Computed values

- perovskite CaTiO3 with 1 Sr for Ca and 1 Hf for Ti in 8 formula units, one quasi-random cell, stress-free, space group P1, pseudocubic axes a ≤ b ≤ c: LDA (remark: not checked against measurements; the perovskite cell's tilts and polarity may come from its cation order; includes local shifts around the defects) average polar displacement of Ti along a 0.004 Å, mean Ti polar displacement ⟨u_b⟩ 0.001 Å, average polar displacement of Ti along c 0.039 Å
- perovskite BaTiO3 with 1 Ga for Ti and 1 interstitial H in 8 formula units, lowest arrangement found, stress-free, space group P1, pseudocubic axes a ≤ b ≤ c: PBEsol (remark: not checked against measurements; includes local shifts around the defects) average polar displacement of Ti along a 0.008 Å, mean Ti polar displacement ⟨u_b⟩ 0.102 Å, average polar displacement of Ti along c 0.131 Å